{"formula": "a free-standing (100) film of 6 cation layers cut from antipolar orthorhombic (Pbca) Hf0.5Zr0.5O2", "case": "indexed on a 10.0 × 5.2 × 5.1 Å cell, Hf and Zr in alternate planes, with 2 H2O taken up on each face per 27 Å² cell", "xc": "one-shot HSE06 on r²SCAN+rVV10 orbitals and geometries", "remark": "the same calculation in r2SCAN+rVV10 missed its lab check; the bare film is only metastable", "energy change from the bare film (per H2O taken up, negative if favorable) [eV]": -1.558}